## first transition state in the aqueous cleavage of the Si-O bond of Si(CH3)(OH)2-OSiH3 (a cluster model of a low-k organosilicate) by HO2⁻ (keeping its O-O bond), 3 further explicit waters, etchant at 1 mol/L, associative path; at this point: Si-O forms
B3LYP-D4/C-PCM results
Si-O distance (bond to the leaving group): 1.692 Å
magnitude of the imaginary frequency: 107 cm-1
Si-O distance (forming bond): 2.371 Å
angle between the forming bond and the bond to the leaving group: 176 degrees

## intermediate of the gas-phase silylation Ir(acac)(CO)2 + Si2H6 → Ir(SiH3)(CO)2 + SiH3OC(CH3)(CHC(CH3)(O)), singlet, whose only reacting bonds are the old Ir-O and the new Ir-Si; acac: acetylacetonate
ωB97X-D3(BJ) results
Si-O distance (bond that the reaction forms): 3.04 Å
Si-O Mayer bond order (bond that the reaction forms): 0.04

## the second transition state in the aqueous cleavage of the Si-O bond of Si(OH)3-OSiH3 (a cluster model of SiO2) by F⁻, 2 further explicit waters, etchant at 1 mol/L, associative path; at this point: Si-O breaks
B3LYP-D4/C-PCM results
Si-O distance (bond to the leaving group): 2.362 Å
magnitude of the imaginary frequency: 111 cm-1

## third intermediate in the aqueous cleavage of the Si-O bond of SiF3-OH by water, 3 further explicit waters, in pure water, associative path; at this point: adduct
B3LYP-D4/C-PCM results
Si-O distance (bond to the leaving group): 1.725 Å

## the first intermediate in the aqueous cleavage of the Si-O bond of SiF3-OAs(OH)2 (a cluster model of arsenic-doped oxide) by HF with H3O⁺, 3 further explicit waters, etchant at 1 mol/L, its parts already together, associative path; at this point: adduct
B3LYP-D4/C-PCM results
Si-O distance (bond to the leaving group): 1.650 Å

## second transition state for cleavage of the Si–O bond in the SiO2 cluster model Si(OH)3-OSiH3 by OH⁻ in water, 4 further explicit waters, etchant at 1 mol/L, associative path; at this point: Si-O breaks
B3LYP-D4/C-PCM results
Si-O distance (bond to the leaving group): 2.241 Å
magnitude of the imaginary frequency: 192 cm-1

## second transition state for Si–O bond breaking in SiO2 etching by liquid water (cluster model Si(OSiH3)2(OCH3)-OSiH3), 3 further explicit waters, in pure water, associative path; at this point: H transfer
B3LYP-D4/C-PCM results
Si-O distance (bond to the leaving group): 1.749 Å
magnitude of the imaginary frequency: 454 cm-1

## first intermediate in the aqueous cleavage of the Si-O bond of Si(OSiH3)2(CH3)-OSiH3 (a cluster model of a low-k organosilicate) by water, 3 further explicit waters, in pure water, associative path; at this point: adduct
B3LYP-D4/C-PCM results
Si-O distance (bond to the leaving group): 1.792 Å